## isolated Ru atom on H–Si(111) with one H bonded to every outermost Si atom, including any reaction with the surface
rev-vdW-DF2 results
remark: the same calculation in r2SCAN+rVV10 missed its lab check; it reacts with the surface, and a lower structure may well be missing
single-atom adsorption strength relative to the gas-phase atom (higher = more strongly bound): 4.58 eV